DFT results

formula & space group & case & theory & net moment [μB per atom] \\
\hline
trigonal Ru$_4$IrCo & P3m1 & [11$\bar{2}$0] axis strained uniaxially by -2.4% & DFT-LDA & 0.21 \\